DFT results

## tetragonal Ga1 Ru1 Sc1 Zr1 (110) surface [P4mm, no. 99], 11.5 Å film
r2SCAN+SOC results
surface energy: 1.77 J/m2

## Mg2GeO4 [Fddd], (001) surface, 5.4 Å film
r2SCAN+D3(BJ)-ATM results
surface energy: 1.20 J/m2

## MgZn2Te3 [C2221], (110) surface, 17.7 Å film
AM05 results
remark: doubtful: it includes the strain energy of another functional's geometry
surface energy: 0.40 J/m2

## Hf6CN5 [Cmmm], (010) surface, 20.4 Å film
PET-MAD-S 1.6 (machine-learned potential) results
surface energy: 1.36 J/m2

## wurtzite MnSe (10-10) surface, 10.8 Å film
HSE06 results
remark: not the ground state
surface energy: 0.41 J/m2

## tetragonal Ba1 In2 Pd1 Pt1 (100) surface [P4/nmm, no. 129], 4.7 Å film
HSE06 results
remark: doubtful: it includes the strain energy of another functional's geometry
surface energy: 0.64 J/m2

## MgAg3Ga3 [R-3], (0001) surface, 10.4 Å film
HSE06 results
remark: doubtful: it includes the strain energy of another functional's geometry
surface energy: 0.98 J/m2

## monoclinic In5 Ir2 (001) surface [C2/c, no. 15], 11.4 Å film
r2SCAN results
surface energy: 1.14 J/m2